First-principles data

formula & symmetry & method & remark & formation energy [eV/atom] \\
\hline
Ga$_4$As$_3$Sb & #38 & DFT (LDA) & doubtful: it includes the strain energy of another functional's geometry & -0.23 \\
Nb$_3$VSe$_{10}$ & #6 & DFT (LDA) & doubtful: it includes the strain energy of another functional's geometry & -0.39 \\